Computed values

Fe6Ni3Si2Ge in Imm2 | PET-OMat-S (machine-learned potential) | bulk modulus 179 GPa
Ga₃AlPBiAs₂ in Pm | DFT-HSE06 (remark: doubtful: it includes the strain energy of another functional's geometry) | formation energy -0.4 eV/atom
K₄SeSO₆ in P3m1, biaxially strained by -3% in the (0001) plane | HISS | computed smallest direct gap 6.552 eV
Li₂RuIn in F4̄3m | DFT-HSE06 | bulk modulus 81 GPa